Computed values

compound; space group; functional; bulk elastic modulus [GPa]
Ca3GeSe3S; No. 160; r2SCAN+rVV10; 58
half-Heusler ZrIrAs; F-43m; r2SCAN meta-GGA; 170